Calculated properties

When TiRu3O8 (Immm) is calculated with DFT (r2SCAN), the electronic DOS in a window of about ±0.4 eV centered on the Fermi energy is 0.627 states/eV per atom.
When ordered GeSe0.75Te0.25 (Pm) is calculated with DFT (LDA), the mh* (harmonic average over directions) is 0.362 m_e.
We ran DFT (PBE) on ordered Mg0.8Zn0.2S (I4/m) and found that its effective mass of electrons is 0.40 m_e.
We ran DFT (LDA) on CoBr2 (P-3m1) (spins alternating (10-11) planes) and found that its net magnetization is 0.20 μ_B/atom.